Simulation summary

compound & symmetry & system & functional & remark & net magnetization [Bohr magnetons per atom] \\
\hline
tetragonal CrRh(1 1 0) slab & P4/mmm, tetragonal & 11.1 Å thick film & HSE06 & - & 1.75 \\
tetragonal PtNiCu2 & P4mm, tetragonal & - & PBEsol & doubtful & 0.09 \\
tetragonal Co2CuAl4(1 1 0) slab & I4/mmm, tetragonal & 9.8 Å thick film & r²SCAN+rVV10 & - & 0.39 \\
tetragonal CsGdTe4(1 0 0) slab & P4/nbm, tetragonal & 13.5 Å thick film & HISS & - & 1.17 \\